DFT results

crystal  space group  method  remark  net spin moment [μB/atom]
LaCu$_3$O$_4$ (lanthanum copper oxide)  Pm$\bar{3}$n, #223  DFT-r2SCAN  -  0.00
KEuPdO$_3$ (potassium europium palladium oxide)  C2/m, #12  DFT-r2SCAN  the magnetic order is undecided  1.00
Cd$_3$AsAt$_3$  Amm2, #38  r2SCAN+rVV10  -  0.00
Sb$_2$Te$_3$  C2/m, #12  r2SCAN+rVV10  -  0.00
Ca$_2$CuZn$_2$SbAs$_2$  P6$_3$/mmc, #194  DFT-HSE06  -  0.00
Cu$_4$CrSe$_4$ (copper chromium selenide)  I$\bar{4}$2m, #121  DFT-r2SCAN  -  0.22
K$_2$HfS$_3$ (potassium hafnium sulfide)  Cmc2$_1$, #36  DFT-PBE  -  0.00
LuNbN$_2$ (lutetium niobium nitride)  P6$_3$/mmc, #194  DFT-r2SCAN  -  0.00
NiAs-type CrS  -  r2SCAN+rVV10  -  0.00
NaHPO3F  Cc  r2SCAN+rVV10  -  0.00
Li$_3$PS$_4$  P$\bar{4}$3m, #215  DFT-r2SCAN  -  0.00
Be$_3$ScO$_3$(BO$_3$)  R3, #146  DFT-r2SCAN  -  0.00